Relaxed structures from a DFT study of these cases:
- an O vacancy with added H near the interface of monoclinic HfO2(001) on amorphous SiO2
- an O vacancy near the interface of monoclinic HfO2(001) on amorphous SiO2

They can include metastable forms and reference structures, such as a clean host or a free molecule. Learned potentials proposed many of the starting structures, and made any amorphous part.

A periodic cell (HHf50O177Si39, charge +2, net moment 1 μB), relaxed in r2SCAN:
267
Lattice="11.4649 0 0 0.1224 11.5557 0 0 0 26.6217" pbc="T T T"
O 0.53 4.074 0.043
O 10.478 1.835 0.098
O 2.878 8.634 0.082
O 7.931 8.841 0.112
O 3.434 11.312 0.089
O 1.172 6.727 0.203
O 6.121 4.149 0.307
O 2.772 2.285 0.515
O 9.644 5.285 0.544
O 0.585 9.304 0.499
O 7.441 0.251 0.621
O 5.462 6.997 0.749
Hf 5.67 11.394 0.653
Hf 3.548 6.77 0.918
Hf 9.991 9.012 0.958
Hf 0.77 2.231 1.205
Hf 7.739 4.491 1.224
Hf 9.115 0.785 1.385
Hf 4.7 3.179 1.375
Hf 2.394 10.091 1.532
Hf 0.125 5.578 1.566
Hf 6.817 7.99 1.662
O 1.179 0.31 1.782
O 8.291 2.688 1.811
O 3.592 4.895 1.757
O 5.832 9.722 1.883
O 10.628 7.353 2.007
O 5.461 1.449 2.379
O 10.121 10.691 2.402
O 0.9 3.77 2.54
O 7.741 6.162 2.462
O 3.275 8.352 2.564
O 10.804 1.746 2.742
O 8.606 8.668 2.721
O 6.287 4.025 2.83
O 1.655 6.271 2.829
O 3.835 10.966 2.787
O 3.52 2.843 3.242
O 10.319 5.112 3.241
O 8.129 0.555 3.282
O 1.229 9.729 3.267
O 5.878 7.575 3.494
Hf 0.325 11.551 3.639
Hf 7.127 2.286 3.668
Hf 2.606 4.615 3.68
Hf 9.486 6.962 3.692
Hf 4.82 9.342 3.725
Hf 3.966 1.047 4.023
Hf 10.844 3.348 4.138
Hf 1.755 7.929 4.106
Hf 8.664 10.3 4.072
Hf 6.308 5.688 4.155
O 1.928 0.772 4.436
O 6.646 10.027 4.45
O 8.838 3.032 4.517
O 4.309 5.388 4.481
O 11.214 7.555 4.572
O 5.855 1.304 5.054
O 1.291 3.626 5.106
O 8.205 5.916 5.122
O 10.535 10.54 5.051
O 3.63 8.233 5.158
O 11.134 1.46 5.35
O 6.575 3.769 5.408
O 2.045 6.071 5.416
O 8.931 8.378 5.377
O 4.359 10.707 5.351
O 3.59 2.042 5.937
O 1.349 8.985 5.921
O 8.272 11.3 5.926
O 10.479 4.376 5.971
O 5.945 6.59 6.059
Hf 1.583 1.736 6.274
Hf 8.464 4.048 6.335
Hf 3.918 6.364 6.347
Hf 10.835 8.624 6.323
Hf 6.28 10.952 6.26
Hf 9.892 0.413 6.696
Hf 5.313 2.741 6.724
Hf 3.09 9.645 6.72
Hf 0.747 5.07 6.757
Hf 7.695 7.334 6.768
O 6.705 9.114 7.105
O 2.163 11.459 7.094
O 8.955 2.231 7.154
O 4.348 4.526 7.15
O 11.295 6.857 7.238
O 6.189 1.03 7.685
O 1.648 3.374 7.724
O 10.874 10.283 7.653
O 8.561 5.649 7.783
O 3.994 7.961 7.773
O 4.771 10.509 7.923
O 0.103 1.292 7.965
O 7.002 3.612 8.023
O 2.425 5.958 8.03
O 9.333 8.193 8.039
O 8.799 0.074 8.529
O 1.993 9.296 8.518
O 4.268 2.416 8.632
O 11.157 4.714 8.641
O 6.645 7.021 8.701
Hf 7.911 1.866 8.909
Hf 3.283 4.248 8.92
Hf 5.666 8.787 8.916
Hf 1.077 11.101 8.875
Hf 10.222 6.518 9.06
Hf 4.719 0.513 9.236
Hf 9.365 9.824 9.338
Hf 0.156 2.895 9.354
Hf 7.105 5.197 9.43
Hf 2.47 7.558 9.434
O 7.369 9.541 9.737
O 2.707 0.191 9.797
O 9.638 2.438 9.877
O 5.084 4.883 9.863
O 0.523 7.132 9.924
O 11.23 10.123 10.205
O 6.523 0.849 10.309
O 2.065 3.089 10.322
O 8.971 5.361 10.405
O 4.378 7.773 10.428
H 4.07 2.462 10.524
O 5.105 10.234 10.499
O 0.421 0.988 10.563
O 7.344 3.291 10.575
O 2.81 5.578 10.604
O 9.669 7.909 10.749
O 4.27 1.701 11.096
O 8.945 10.951 11.136
O 2.075 8.957 11.155
O 11.286 3.85 11.262
O 6.714 6.12 11.532
Hf 2.187 1.208 11.552
Hf 9.252 3.654 11.586
Hf 4.72 5.912 11.607
Hf 7.042 10.447 11.6
Hf 0.092 8.229 11.725
Hf 10.715 11.48 11.835
Hf 6.244 2.207 11.884
Hf 3.831 9.445 11.874
Hf 1.563 4.594 12.041
Hf 8.404 7.04 12.412
O 7.47 8.764 12.406
O 5.042 3.838 12.484
O 1.498 6.869 12.531
O 10.985 9.808 12.729
O 2.55 2.877 12.85
O 7.258 0.634 12.922
O 9.735 1.572 12.877
O 4.001 7.748 13.003
O 5.317 10.607 13.004
O 0.918 0.485 13.063
O 7.714 3.02 13.077
O 9.377 4.945 13.097
O 3.325 5.39 13.248
O 10.505 7.075 13.188
O 4.804 1.612 13.581
Si 4.007 3.121 13.551
Si 2.73 6.875 13.583
Si 8.337 1.639 13.705
O 0.498 4.799 13.66
Si 10.602 5.591 13.97
O 1.687 9.758 14.214
Si 5.034 0.082 14.254
O 8.108 6.937 14.375
Si 0.892 11.206 14.455
O 10.822 11.022 14.971
O 3.88 11.105 15.029
O 3.883 3.508 15.063
O 2.303 7.345 15.069
O 8.236 1.622 15.316
O 6.15 0.215 15.385
Si 1.653 8.758 15.534
O 8.982 9.142 15.523
O 10.425 5.39 15.56
O 1.504 0.351 15.727
Si 8.259 7.69 15.787
O 0.095 8.677 15.92
Si 10.372 9.803 15.98
Si 6.899 1.356 16.261
Si 2.92 11.113 16.327
O 6.007 2.714 16.388
O 6.796 7.863 16.413
Si 4.621 3.572 16.497
O 2.511 9.565 16.654
O 4.809 5.146 16.766
O 9.092 6.952 16.988
Si 10.297 5.881 17.104
O 3.558 2.95 17.523
O 10.273 10.399 17.455
O 3.454 0.31 17.567
O 0.214 6.586 17.563
O 4.598 7.692 17.649
O 7.186 0.768 17.726
Si 6.104 8.307 17.794
Si 4.24 6.13 17.934
O 6.319 9.898 17.866
O 2.662 5.961 18.121
O 10.04 4.728 18.248
Si 3.113 1.677 18.399
O 1.537 1.675 18.705
Si 7.043 11.055 18.739
Si 1.256 6.375 18.782
Si 10.099 10.592 19.047
O 6.687 7.688 19.185
O 5.032 5.639 19.251
O 8.499 10.658 19.344
O 10.758 0.379 19.464
O 1.418 7.735 19.619
O 4.029 1.709 19.705
Si 10.745 4.401 19.712
O 0.685 5.207 19.739
O 10.803 9.364 19.838
Si 0.41 1.471 19.863
O 5.972 11.341 19.908
O 11.058 2.848 19.973
Si 6.185 6.422 20.064
O 7.433 5.455 20.342
Si 0.771 8.929 20.472
O 1.843 10.155 20.453
Si 4.855 0.765 20.719
O 9.837 4.861 20.972
O 1.205 1.022 21.224
O 5.884 1.692 21.532
O 5.491 6.811 21.486
Si 8.363 5.005 21.586
Si 2.214 11.252 21.605
O 3.821 11.553 21.59
O 5.246 4.176 21.973
O 0.554 8.494 22.023
O 7.778 3.584 22.171
Si 6.276 2.991 22.383
Si 5.044 5.679 22.555
O 8.313 6.169 22.739
O 1.716 10.61 23.034
O 3.545 5.802 23.083
Si 0.747 9.326 23.396
O 6.065 2.478 23.917
O 5.992 5.799 23.865
Si 7.38 6.573 24.017
O 10.776 9.791 23.958
O 10.118 0.686 24.322
O 1.691 4.689 24.347
O 7.103 8.139 24.27
O 11.232 2.973 24.404
Si 3.209 5.161 24.538
O 8.272 10.395 24.494
O 3.526 1.413 24.583
O 1.334 8.383 24.578
O 10.682 5.482 24.759
Si 9.801 10.75 24.793
Si 4.801 2.42 24.895
O 4.114 3.871 24.943
Si 0.32 4.349 25.05
Si 11.079 1.602 25.194
Si 7.266 9.397 25.285
O 8.112 6.001 25.36
O 1.113 1.065 25.679
O 3.448 6.213 25.69
O 5.932 10.184 25.71
Si 9.668 6.194 25.786
Si 2.749 1.083 25.968
O 10.125 7.705 26.012
Si 1.379 8.206 26.174
O 5.202 1.813 26.373
O 9.963 10.761 26.419

A periodic cell (HHf50O177Si39, charge +1), relaxed in r2SCAN:
267
Lattice="11.4649 0 0 0.1224 11.5557 0 0 0 26.6217" pbc="T T T"
O 0.542 4.072 0.046
O 10.494 1.83 0.104
O 2.885 8.633 0.086
O 7.944 8.837 0.116
O 3.451 11.311 0.091
O 1.175 6.725 0.2
O 6.148 4.151 0.302
O 2.784 2.286 0.512
O 9.655 5.285 0.537
O 0.594 9.303 0.507
O 7.455 0.251 0.618
Hf 5.683 11.397 0.679
O 5.465 7.005 0.752
Hf 3.554 6.771 0.942
Hf 10.002 9.009 0.974
Hf 0.785 2.224 1.216
Hf 7.76 4.484 1.232
Hf 9.127 0.779 1.398
Hf 4.725 3.181 1.38
Hf 2.411 10.088 1.543
Hf 0.139 5.574 1.575
Hf 6.829 7.984 1.673
O 1.197 0.306 1.783
O 8.313 2.682 1.812
O 3.613 4.89 1.753
O 5.86 9.724 1.893
O 10.64 7.347 2.007
O 5.476 1.441 2.367
O 10.136 10.683 2.408
O 0.916 3.765 2.54
O 7.753 6.157 2.459
O 3.294 8.349 2.564
O 10.821 1.738 2.746
O 8.62 8.662 2.726
O 6.301 4.015 2.824
O 1.68 6.267 2.82
O 3.858 10.959 2.784
O 3.541 2.84 3.234
O 10.331 5.104 3.233
O 8.14 0.547 3.282
O 1.246 9.724 3.269
O 5.893 7.571 3.495
Hf 7.145 2.283 3.68
Hf 2.623 4.61 3.689
Hf 9.501 6.96 3.704
Hf 4.843 9.342 3.743
Hf 0.341 11.546 3.653
Hf 3.979 1.044 4.028
Hf 10.864 3.344 4.147
Hf 1.777 7.926 4.118
Hf 8.675 10.296 4.095
Hf 6.324 5.68 4.162
O 1.943 0.765 4.426
O 8.86 3.014 4.519
O 4.326 5.382 4.474
O 6.664 10.019 4.466
O 11.233 7.546 4.572
O 5.869 1.303 5.041
O 1.312 3.621 5.099
O 8.223 5.915 5.114
O 10.556 10.536 5.064
O 3.648 8.236 5.154
O 11.155 1.456 5.353
O 6.603 3.767 5.392
O 2.064 6.064 5.414
O 8.954 8.378 5.376
O 4.381 10.711 5.358
O 3.601 2.032 5.918
O 1.368 8.976 5.919
O 8.289 11.307 5.927
O 10.501 4.38 5.956
O 5.96 6.587 6.051
Hf 1.599 1.723 6.288
Hf 8.487 4.04 6.339
Hf 10.858 8.611 6.336
Hf 6.291 10.954 6.295
Hf 3.933 6.343 6.362
Hf 9.915 0.402 6.717
Hf 5.324 2.736 6.717
Hf 3.114 9.642 6.734
Hf 0.777 5.047 6.771
Hf 7.702 7.34 6.773
O 4.368 4.517 7.137
O 6.729 9.122 7.117
O 2.162 11.443 7.084
O 9.006 2.235 7.171
O 11.321 6.844 7.239
O 6.223 1.04 7.67
O 1.656 3.345 7.704
O 10.893 10.26 7.681
O 8.58 5.649 7.762
O 4.008 7.955 7.754
O 4.79 10.51 7.948
O 0.113 1.266 7.977
O 7.028 3.612 7.996
O 2.45 5.92 8.037
O 9.352 8.188 8.034
O 8.812 0.048 8.518
O 1.999 9.274 8.505
O 4.286 2.412 8.575
O 11.142 4.682 8.62
O 6.67 7.023 8.677
Hf 7.923 1.853 8.911
Hf 5.668 8.788 8.943
Hf 1.096 11.08 8.887
Hf 3.323 4.202 8.971
Hf 10.222 6.491 9.038
Hf 4.713 0.577 9.29
Hf 0.185 2.882 9.376
Hf 7.096 5.193 9.411
Hf 2.524 7.536 9.429
Hf 9.38 9.81 9.363
O 2.724 0.166 9.741
O 7.398 9.499 9.772
O 5.103 4.887 9.86
O 0.531 7.093 9.923
O 9.655 2.332 9.962
O 6.586 0.827 10.264
O 2.025 3.192 10.279
O 4.416 7.686 10.341
O 11.253 10.115 10.281
O 8.96 5.35 10.379
O 7.336 3.287 10.53
O 5.13 10.203 10.533
O 0.495 0.978 10.566
O 2.825 5.593 10.62
O 9.694 7.883 10.716
O 4.321 1.522 11.135
O 2.078 8.91 11.111
O 8.956 11.015 11.116
O 11.255 3.859 11.257
O 6.722 6.165 11.524
Hf 2.374 1.043 11.594
Hf 9.216 3.659 11.573
Hf 4.707 5.963 11.593
Hf 0.144 8.199 11.632
Hf 7.052 10.457 11.611
Hf 10.579 0.11 11.773
Hf 6.14 2.199 11.8
Hf 3.773 9.641 11.919
Hf 1.582 4.543 12.005
Hf 8.411 7.031 12.393
O 5.009 3.848 12.459
O 1.463 6.872 12.513
O 7.667 8.841 12.466
O 10.746 9.801 12.721
O 2.55 2.84 12.845
O 7.219 0.663 12.899
O 9.685 1.622 12.891
O 7.652 3.066 13.037
O 3.936 7.83 12.992
O 0.788 0.476 13.08
O 9.382 4.981 13.068
O 5.386 10.568 13.055
O 3.319 5.431 13.227
O 10.512 7.12 13.192
H 10.081 9.578 13.385
Si 4.001 3.121 13.536
Si 2.709 6.91 13.549
O 4.815 1.633 13.64
O 0.503 4.793 13.634
Si 8.254 1.7 13.678
Si 10.624 5.606 13.932
O 1.575 9.744 14.214
Si 5.03 0.085 14.25
O 8.071 6.906 14.364
Si 0.847 11.22 14.473
O 3.872 3.565 15.04
O 10.784 10.987 15.014
O 3.872 11.09 15.024
O 2.251 7.342 15.05
O 8.18 1.669 15.296
O 6.127 0.209 15.413
O 10.43 5.402 15.529
Si 1.622 8.749 15.535
O 9.008 9.099 15.473
O 1.486 0.348 15.734
Si 8.244 7.661 15.761
O 11.55 8.677 16.011
Si 10.351 9.78 16.041
Si 6.866 1.371 16.258
Si 2.913 11.108 16.313
O 5.96 2.716 16.415
O 6.798 7.884 16.413
Si 4.582 3.587 16.48
O 2.506 9.56 16.635
O 4.793 5.152 16.79
O 9.073 6.932 16.974
Si 10.287 5.867 17.073
O 3.497 2.96 17.489
O 10.164 10.368 17.503
O 3.428 0.312 17.564
O 0.195 6.572 17.555
O 4.597 7.708 17.648
O 7.187 0.787 17.725
Si 6.103 8.322 17.791
Si 4.226 6.149 17.94
O 6.322 9.911 17.87
O 2.647 5.993 18.13
O 10.03 4.713 18.221
Si 3.075 1.687 18.374
O 1.5 1.672 18.693
Si 7.016 11.085 18.742
Si 1.23 6.381 18.777
Si 10.043 10.6 19.095
O 6.68 7.702 19.186
O 5.003 5.67 19.271
O 8.45 10.697 19.409
O 10.728 0.384 19.459
O 1.362 7.745 19.614
O 3.983 1.743 19.688
Si 10.725 4.402 19.692
O 0.67 5.203 19.728
Si 0.381 1.475 19.857
O 10.754 9.38 19.89
O 5.917 11.371 19.884
O 11.029 2.85 19.969
Si 6.17 6.444 20.07
O 7.412 5.466 20.334
Si 0.737 8.934 20.487
O 1.81 10.16 20.453
Si 4.812 0.8 20.7
O 9.818 4.874 20.947
O 1.172 1.027 21.219
O 5.849 1.722 21.508
O 5.492 6.836 21.499
O 3.665 0.022 21.574
Si 8.348 5.015 21.573
Si 2.185 11.261 21.601
O 5.24 4.202 21.977
O 0.552 8.488 22.037
O 7.767 3.591 22.153
Si 6.261 3.006 22.374
Si 5.045 5.702 22.568
O 8.309 6.18 22.723
O 1.702 10.617 23.031
O 3.548 5.826 23.099
Si 0.743 9.327 23.407
O 6.066 2.476 23.903
O 6.002 5.814 23.87
Si 7.393 6.587 24.015
O 10.769 9.79 23.958
O 10.131 0.685 24.329
O 1.704 4.681 24.349
O 7.115 8.152 24.269
O 11.242 2.97 24.41
O 8.275 10.406 24.503
O 3.535 1.416 24.584
Si 3.217 5.167 24.551
O 1.341 8.393 24.585
O 10.7 5.484 24.757
Si 9.805 10.753 24.805
Si 4.81 2.422 24.897
O 4.132 3.877 24.931
Si 0.332 4.347 25.057
Si 11.094 1.599 25.203
O 8.134 6.009 25.344
Si 7.273 9.404 25.299
O 1.128 1.056 25.674
O 3.452 6.211 25.705
O 5.938 10.185 25.722
Si 9.686 6.199 25.785
Si 2.764 1.081 25.973
O 10.14 7.71 26.01
Si 1.385 8.207 26.185
O 5.218 1.818 26.369
O 9.975 10.758 26.426

A periodic cell (HHf50O177Si39, charge +1), relaxed in r2SCAN:
267
Lattice="11.4649 0 0 0.1224 11.5557 0 0 0 26.6217" pbc="T T T"
O 10.502 1.829 0.112
O 0.528 4.071 0.059
O 2.899 8.63 0.096
O 7.953 8.825 0.102
O 3.46 11.318 0.082
O 1.182 6.724 0.22
O 6.19 4.149 0.302
O 2.802 2.294 0.51
O 9.654 5.311 0.51
O 0.609 9.309 0.515
O 7.472 0.261 0.61
Hf 5.703 11.402 0.662
O 5.475 7.007 0.764
Hf 3.564 6.774 0.97
Hf 10.017 9.013 0.973
Hf 0.799 2.233 1.217
Hf 7.792 4.491 1.243
Hf 9.143 0.78 1.397
Hf 4.752 3.185 1.365
Hf 2.431 10.099 1.54
Hf 0.146 5.577 1.577
Hf 6.846 7.99 1.668
O 1.213 0.313 1.774
O 8.344 2.691 1.825
O 3.643 4.888 1.759
O 5.884 9.736 1.89
O 10.656 7.354 2.01
O 5.501 1.453 2.357
O 10.156 10.692 2.407
O 0.938 3.776 2.542
O 7.774 6.171 2.462
O 3.319 8.364 2.571
O 10.844 1.748 2.75
O 8.639 8.674 2.728
O 6.328 4.027 2.827
O 1.709 6.276 2.812
O 3.881 10.972 2.777
O 3.572 2.853 3.23
O 10.334 5.108 3.225
O 8.154 0.554 3.274
O 1.269 9.737 3.268
O 5.919 7.59 3.497
Hf 0.247 0.004 3.65
Hf 7.177 2.299 3.679
Hf 2.655 4.62 3.684
Hf 9.524 6.975 3.708
Hf 4.872 9.36 3.738
Hf 4.007 1.059 4.018
Hf 10.893 3.357 4.149
Hf 1.803 7.937 4.114
Hf 8.707 10.312 4.09
Hf 6.352 5.698 4.16
O 1.97 0.792 4.412
O 8.891 3.01 4.541
O 4.352 5.41 4.466
O 6.694 10.032 4.47
O 11.259 7.551 4.576
O 5.897 1.326 5.038
O 10.581 10.558 5.05
O 1.339 3.641 5.093
O 8.251 5.936 5.114
O 3.676 8.257 5.15
O 11.186 1.477 5.357
O 6.638 3.794 5.39
O 2.091 6.086 5.41
O 8.989 8.401 5.388
O 4.412 10.732 5.351
O 3.634 2.05 5.913
O 10.532 4.418 5.948
O 1.398 8.991 5.911
O 8.32 11.353 5.916
O 5.99 6.618 6.049
Hf 1.633 1.747 6.278
Hf 8.521 4.068 6.342
Hf 10.895 8.634 6.339
Hf 6.326 10.981 6.285
Hf 3.96 6.381 6.354
Hf 9.945 0.426 6.713
Hf 5.357 2.767 6.705
Hf 3.142 9.666 6.723
Hf 0.808 5.074 6.766
Hf 7.731 7.367 6.775
O 4.391 4.545 7.108
O 6.784 9.165 7.126
O 2.179 11.46 7.053
O 9.086 2.287 7.224
O 11.372 6.88 7.267
O 10.917 10.294 7.636
O 6.273 1.073 7.669
O 1.68 3.371 7.69
O 4.039 7.987 7.748
O 8.613 5.681 7.756
O 4.829 10.544 7.937
O 0.142 1.289 7.988
O 7.067 3.638 7.988
O 2.476 5.952 8.032
O 9.391 8.201 8.07
O 8.827 0.071 8.521
O 2.027 9.305 8.496
O 4.334 2.458 8.561
O 11.168 4.71 8.624
O 6.706 7.072 8.668
Hf 7.966 1.885 8.92
Hf 3.374 4.253 8.95
Hf 5.697 8.831 8.942
Hf 1.132 11.108 8.874
Hf 10.293 6.538 9.075
Hf 4.778 0.617 9.26
Hf 0.223 2.906 9.364
Hf 7.158 5.24 9.385
Hf 2.542 7.572 9.438
Hf 9.381 9.835 9.361
O 2.782 0.236 9.678
O 5.156 4.962 9.807
O 7.401 9.531 9.811
O 0.557 7.147 9.995
O 9.698 2.222 10.096
O 2.043 3.279 10.238
O 11.23 10.217 10.186
O 6.634 0.874 10.273
O 4.45 7.762 10.335
O 9.029 5.379 10.351
O 7.394 3.349 10.515
O 5.141 10.262 10.549
O 0.612 1.041 10.582
O 2.888 5.65 10.607
O 9.75 7.977 10.827
O 4.372 1.59 11.085
O 2.117 8.918 11.096
O 11.269 3.874 11.242
O 8.973 10.97 11.17
Hf 2.484 1.083 11.531
O 6.799 6.22 11.496
Hf 9.239 3.73 11.581
Hf 4.784 6.015 11.561
Hf 10.547 0.257 11.66
Hf 0.199 8.311 11.745
Hf 7.044 10.497 11.651
Hf 6.18 2.264 11.796
Hf 1.583 4.604 11.945
Hf 3.804 9.634 11.924
O 5.083 3.965 12.384
O 1.518 6.851 12.52
Hf 8.429 7.12 12.463
O 7.558 8.868 12.528
O 11.322 10.206 12.659
O 2.578 2.903 12.782
O 7.211 0.702 12.904
O 4.003 7.726 12.944
O 9.713 1.597 13.011
O 7.715 3.096 13.028
O 9.438 5.069 13.055
O 5.29 10.673 13.091
O 3.351 5.328 13.214
O 0.782 0.679 13.257
O 10.571 7.214 13.286
Si 4 3.355 13.482
Si 2.775 6.83 13.547
O 4.896 1.838 13.555
O 0.524 4.801 13.611
Si 8.247 1.713 13.712
H 0.804 1.446 13.853
Si 10.682 5.662 13.952
O 1.615 9.431 14.052
Si 4.916 0.291 14.195
Si 0.542 10.749 14.175
O 8.017 6.87 14.39
O 3.449 0.086 14.79
O 10.549 10.491 14.909
O 3.861 3.597 15.037
O 2.407 7.188 15.08
O 8.061 1.69 15.318
O 5.932 0.278 15.435
O 10.518 5.434 15.546
Si 1.817 8.639 15.498
O 1.212 11.449 15.582
Si 8.126 7.346 15.918
O 9.149 8.598 16.025
Si 2.717 11.163 16.078
O 0.363 8.589 16.172
Si 10.457 9.494 16.185
Si 6.749 1.393 16.282
O 2.861 9.555 16.323
O 6.668 7.758 16.439
O 5.872 2.747 16.506
Si 4.484 3.606 16.518
O 4.667 5.167 16.858
O 8.651 6.252 17.017
Si 10.13 5.613 17.117
O 3.1 0.359 17.389
O 3.352 2.979 17.477
O 10.384 10.328 17.546
O 4.43 7.725 17.638
O 7.11 0.753 17.712
O 11.254 6.586 17.77
Si 5.952 8.296 17.77
O 6.236 9.879 17.807
Si 4.01 6.184 17.942
O 2.405 6.051 17.984
O 10.104 4.339 18.153
Si 2.918 1.673 18.315
Si 6.978 11.018 18.691
O 1.375 1.732 18.759
Si 1.032 6.354 18.785
Si 10.049 10.549 19.102
O 6.5 7.7 19.187
O 4.705 5.753 19.339
O 8.433 10.601 19.282
O 3.928 1.578 19.55
O 10.659 0.353 19.556
Si 10.688 4.271 19.701
O 0.621 5.099 19.72
O 1.264 7.678 19.657
O 5.937 11.296 19.89
Si 0.322 1.428 19.96
O 10.694 9.348 19.981
Si 5.977 6.447 20.063
O 10.973 2.784 20.222
O 7.207 5.431 20.261
Si 0.682 8.882 20.535
O 1.782 10.085 20.473
Si 4.779 0.734 20.626
O 9.673 4.906 20.787
O 1.173 0.949 21.267
O 5.75 1.751 21.402
Si 8.221 5.016 21.456
O 5.413 6.853 21.534
O 3.79 11.513 21.544
Si 2.194 11.184 21.61
O 5.163 4.21 21.996
O 7.69 3.584 22.062
O 0.532 8.433 22.085
Si 6.19 2.996 22.309
Si 5 5.71 22.601
O 8.227 6.183 22.609
O 1.745 10.548 23.052
O 3.514 5.839 23.155
Si 0.757 9.288 23.435
O 6.04 2.426 23.831
O 5.989 5.82 23.878
Si 7.389 6.592 23.952
O 10.797 9.786 23.989
O 7.12 8.156 24.236
O 10.138 0.681 24.332
O 11.197 2.983 24.423
O 1.736 4.587 24.385
O 8.293 10.398 24.5
O 3.531 1.421 24.576
Si 3.224 5.14 24.592
O 1.352 8.351 24.607
O 10.761 5.522 24.75
Si 9.819 10.75 24.812
Si 4.823 2.405 24.873
O 4.183 3.875 24.949
Si 0.335 4.34 25.066
Si 11.089 1.604 25.206
O 8.184 6.018 25.248
Si 7.284 9.393 25.282
O 1.132 1.08 25.673
O 5.954 10.181 25.715
O 3.442 6.18 25.75
Si 9.709 6.221 25.753
Si 2.769 1.09 25.97
O 10.159 7.729 26.006
Si 1.397 8.201 26.204
O 5.244 1.812 26.346
O 9.982 10.762 26.434
